First-principles data

With r2SCAN+rVV10//rev-vdW-DF2, we obtain for the reaction between an adsorbed hydrogen atom and adsorbed Ru(CH$_{3}$CH(CH$_{2}$)CH$_{3}$)Cl(CO)$_{3}$ yielding surface-bound RuCl(CO)$_{3}$ and CH$_{3}$CH(CH$_{3}$)CH$_{3}$ on the aluminum-terminated RuAl(100) surface (remark: the same calculation in rev-vdW-DF2 missed its lab check) a barrier height from the separately adsorbed reactants of 1.64 eV.